[vdW-DF-C09] (110)-oriented ScHfIrPd surface [F-43m], 9.2 Å thick: calculated band-gap energy = 0.00 eV
[MACE-MPA-0 (machine-learned potential)] MoCu₅ [P4/mmm]: cell volume per atom = 12.7 Å3/atom
[HSE] (110)-oriented TiTaNbMo₆ surface [Fmm2], 8.6 Å thick: DOS within ~0.2 eV of E_F = 0.566 states/eV per atom
[r²SCAN] MgNi₂AuN [P4/mmm]: DOS within ~0.4 eV of E_F = 0.614 states/eV per atom
[HSE] LaY₂IrO₇ [Cmcm] (remark: doubtful): calculated band-gap energy = 0.98 eV
[HISS] L12 Fe3Pt [Pm-3m], Cu substituting for Fe, 1 in 24 (remark: doubtful: the cell isn't fully relaxed): DOS within ~0.4 eV of E_F = 0.301 states/eV per atom, spin polarization P close to the Fermi level = -38.72 %, net μ_spin per cell = 75.45 μB, maximum local spin moment = 3.437 μB
[HSE] Nb₂Ni₂GeSi [P4mm], V_Nb× (next to 1 Ge, 4 Nb, 4 Ni and 4 Si), 24 atoms per supercell: DOS within ~0.4 eV of E_F = 0.490 states/eV per atom
[GGA-PBEsol] La₃Y₂, (10-11)-cut slab, ~9 Å slab cut parallel to {733} of the cubic parent structure, with Lu occupying the outermost Y sites: DOS within ~0.2 eV of E_F = 1.679 states/eV per atom